Simulation summary

| Crystal | Case | Method | Remark | Barrier for the same area of wall without the defect [eV] |
|---|---|---|---|---|
| Sc substituting for Zn at the 180° domain wall on (21-30) in wurtzite ZnO | IDB* wall with one kink per 2.5 unit cells, moving by kink propagation, q = +1, wall area per defect 89 Å² | r²SCAN+rVV10 | not checked against measurements | 0.491 |
| La in place of Hf paired with a vacancy of O at the 180° domain wall on (100) in polar orthorhombic (Pca21) HfO2 | with the tetragonal pattern reversed and the polar layers in register, charge +1, defect at (0, 0, 0) and (-0.25, -0.25, 0.25) of the non-polar parent's cell, 3-fold O site, one defect per 51 Å² of wall, wall moving with oxygen crossing the cation plane | HSE06 on r²SCAN+rVV10 geometries | not checked against measurements | 0.097 |
| La substituting for Al at the 180° domain wall on (10-10) in wurtzite AlN | IDB* zigzag inversion boundary, net charge 0 on the defect, defect density on the wall 1 per 185 Å², wall moving as a whole flat front | PBEsol on r²SCAN+rVV10 geometries | not checked against measurements | 5.594 |
| Zn substituting for Al at the 180° domain wall on (10-10) in wurtzite AlN | IDB* zigzag inversion boundary, net charge -1 on the defect, defect density on the wall 1 per 185 Å², wall moving as a whole flat front | r²SCAN+rVV10 | not checked against measurements | 6.034 |
| V_O at the 180° domain wall parallel to (010) in the polar orthorhombic Pca2₁ phase of HfO2 | with the tetragonal pattern reversed and the polar layers in register, which is locally Pbca, at -2% biaxial strain across the polar axis, charge +2, defect at (0.25, 0.75, 0.25) of the non-polar parent's cell, 3-fold O site, one defect per 52 Å² of wall, wall moving with oxygen crossing the cation plane | r²SCAN on r²SCAN+rVV10 geometries | not checked against measurements | 0.758 |
| nitrogen substituted on the oxygen site at the 180° domain wall on (010) in ferroelectric Pca2_1 ZrO2 | same tetragonal distortion in both domains, no polar-layer offset, q = -1, defect at nonpolar parent coordinates (0.25, 0.75, 0.25), 3-coordinate O site, 54 Å² of DW per defect, DW motion without O leaving its cation tetrahedron | LDA on r²SCAN+rVV10 geometries | not checked against measurements; may be far too low, as this method favours a form midway through the step | 0.174 |